Calculated properties

## P-doped amorphous SiO2 (PSG) with eight Si atoms for every P atom (simulation cell Si₃₂P₄O₇₄), reaction Si-O + CH3OH → Si-OCH3 + H-O of one molecule with one Si-O bond, attack on Si bonded to 4 O, cleaving one typical 1.62 Å bond to O that bridges 2 Si at 131°
r2SCAN on r2SCAN+rVV10 geometries results
remark: barely checked against measurements; the glass is a bond-switching model; probably about 0.2 eV too low, to judge by coupled cluster on molecules
reaction barrier measured from the free molecule and the empty glass: 2.16 eV
activation energy relative to the molecule's lowest-energy state next to the bond: 2.11 eV

## gaseous RuFCl, name: chlorofluororuthenium
binary-encounter-Bethe (BEB) theory on G0W0 levels//ωB97X-D3(BJ) results
remark: not checked against measurements
total electron impact ionisation cross-section at 12 eV: 0.231 Å²
total electron impact ionisation cross-section at 15 eV: 1.37 Å²
total electron impact ionisation cross-section at 20 eV: 3.59 Å²
total electron impact ionisation cross-section at 30 eV: 6.56 Å²
total electron impact ionisation cross-section at 50 eV: 9.07 Å²
total electron impact ionisation cross-section at 70 eV: 9.77 Å²

## Ti₂AlC (space group P6₃/mmc, No. 194), V_C–He complex, He coordinated by 3 Ti
PBEsol on rescaled r2SCAN geometries results
remark: not checked against measurements
Eb of interstitial He to the vacancy (no ZPE, Eb > 0 for attraction): 0.33 eV
Eb(He–vacancy) for interstitial He (positive = bound, incl. r²SCAN ZPE): 0.31 eV

## amorphous indium gallium zinc oxide with an atomic ratio of In:Ga:Zn = 5:1:6, O atom (bonded to 1 In and 3 Zn; 3.49 Å from the defect) (the lower in coupling of 2 such) at an O vacancy with one H 3.7 Å away (charge -1; as H on metal; the missing O was bonded to 2 In and 2 Zn; the metals nearest to the vacant site are Zn at 1.8 Å, In at 2.0 Å, Zn at 2.3 Å, In at 2.7 Å and In at 3.4 Å)
r2SCAN meta-GGA results
remark: such values missed their lab check; a learned potential made the glass; it may ionize in a larger cell; metals trap two of the electrons, and in HSE06 such forms are almost never as stable as charge +1
C_Q (e²qQ/h) of ¹⁷O: 1.41 MHz
asymmetry parameter η of the electric field gradient tensor: 0.48

## α-quartz GeO₂, aluminum replacing germanium, spin magnetic moments of 2 and 1 μB in charge states +1 and 0, respectively, metastable in charge state 0
r2SCAN meta-GGA results
remark: one charge would lose its carrier to a band; such values missed their lab check
effective mode energy in charge state +1, one-dimensional +1/0 configuration coordinate: 18 meV
reorganisation energy λ for q = 0, starting at the q = +1 equilibrium geometry: 0.45 eV
Huang–Rhys factor in charge state 0, starting from the geometry of charge state +1: 9.9
effective mode energy in charge state 0, one-dimensional +1/0 configuration coordinate: 24 meV
free-to-bound emission linewidth at 0 K (electron capture in charge state +1): 0.41 eV

## BiSbTe₃ (space group P2/m, No. 10), ruthenium replacing bismuth, atomically ordered alloy
HSE06 hybrid DFT results
remark: this method missed its lab check
maximum stable charge state, q_max: 0.00 e
q_min (lowest stable charge state): -1 e

## Y₂O₃ (space group Ia3̄, No. 206), bixbyite-type, [110] tensile loading, all other stress components relaxed
r2SCAN meta-GGA results
transverse strain perpendicular to the loading direction and to [001] at 15% tensile strain: -2.3 %
transverse strain perpendicular to the loading direction and to [001] at 17.5% tensile strain: -2.8 %
transverse strain perpendicular to the loading direction and to [001] at 20% tensile strain: -3.4 %

## a-SiO₂ terminated by OH at an areal density of 4.1 nm⁻², band of the bend of OH bonded to Hf and Si (mixed with the Si-O stretch of OH bonded to Si; one mode per cell) at the reacting site before the step O-H* + O-Hf(OMe)3* → (O)2Hf(OMe)2* + MeOH (earlier: Hf(OMe)4 monomer binds at O-H and loses OMe as MeOH), supercell cross-section 1.5 nm²
r2SCAN+rVV10 results
remark: one small patch, and a learned potential made the glass
relative weight of the specified vibration in the band: 58 %

## nitrogen vacancy near the Si₃N₄/GaN(11̄00) interface, 4.4 Å into the GaN from interface 2, at a site bonded to 4 Ga, Fermi level at the VBM of GaN, against N2 molecules
r2SCAN meta-GGA results
remark: one site in one model; not checked against measurements
ΔHf (q = +1): 1.87 eV
ΔHf (q = 0): 4.21 eV
ΔHf (q = -1): 6.73 eV

## a regular As-As bond with added H near the interface of Al2O3 on As-terminated GaAs(001), 1.0 Å into the GaAs from interface 1, the upper As-terminated (001) face of GaAs against Al2O3
r2SCAN meta-GGA results
remark: one site in one model; includes a wider rearrangement of the stack; the same calculation in HSE06 missed its lab check
energy of the +1/-1 transition level relative to the valence-band edge of GaAs: 0.02 eV

## aqueous Si–C hydrolysis by H2O in SiC or SiCO modeled as a SiF₃-CH₂Si(OH)₃ cluster, in neat water with 3 additional explicit waters, associative route
ωB97M-V/C-PCM//B3LYP-D4 results
remark: this method missed its lab check
Gibbs free energy of the reactant complex relative to the separated reactants at 25 °C: 11.3 kJ mol⁻¹
G(adduct intermediate) − G(separated reactants) at 25 °C: 25.6 kJ mol⁻¹
G(TS2) − ΣG(isolated reactants) for Si–C breaking with 2 H transfers at 25 °C: 164.4 kJ mol⁻¹
Gibbs energy ΔG of the post-reactive complex relative to the reactants at infinite separation (25 °C): -70.9 kJ mol⁻¹

## m-HfO₂, lanthanum–zirconium defect pair (La(Hf)–Zr(Hf)), charge 0, spin 1/2, about C1 symmetry, nucleus: Hf with 7 O at 2.00 to 2.29 Å, 2.1 Å from the atom with the most spin
PBEsol on HSE06 geometries results
site spin magnetisation (Voronoi-cell integration): -0.009 electrons

## thermal ALD of Cu on Cu(111) from Cu(P(CH3)3)(acac), then CH3CH2OH, doses: 10 Pa for 2 s then 100 Pa for 10 s, with 5 s purges, acac: acetylacetonate
a mean-field microkinetic model on rev-vdW-DF2 (worse than guessing on published processes) results
remark: this model missed its lab check; the model has no sink for the precursor's carbon, so any that stays limits growth; self-limited growth, with solid C favoured; not yet steady; growth that counts as self-limited may still rise with the dose
net Cu loading per cycle at T = 400 °C: 0.86 atoms/nm²

## atomic N adsorbed on Al-terminated D023-ZrAl3(110)
rev-vdW-DF2 results
net adsorbate charge (Bader partitioning of the electron density): -2.15 e
ΔΦ_ads at an area of 1.47 nm² per adsorbate: 0.01 eV
highest harmonic vibrational frequency of the adsorbate: 850 cm⁻¹

## (0001)-oriented wurtzite AlN between shorted (111)-oriented platinum electrodes, 8 cation planes thick, fcc Pt strained to fit the film, abrupt single-domain model, with 2/3 N added for each outermost cation at its top interface, polarized toward the top interface
PBEsol with a finer k-mesh on r2SCAN+rVV10 geometries results
remark: not checked against measurements; an electrode reconstructed; an electrode reconstructed in the reference capacitor; includes any change in the interface's reconstruction
uncorrected E_form relative to the stoichiometric interface, with the nitrogen chemical potential set by N₂ at 0 K: 0.97 eV per N added

## bare GaN (101̄0) substrate, surface N atom (bonded to 3 Ga, and to Al of the adsorbate; level with the adsorbate-free surface's top heavy atom) beside intact adsorbed AlMe2Cl, surface coverage 1.01 nm⁻²
r2SCAN on r2SCAN+rVV10 geometries results
remark: at best metastable, as a reacted form is lower
Bader atomic charge q(N) in the electronic ground state: -1.80 e
final-state Bader charge of N, including the core-hole charge: -1.45 e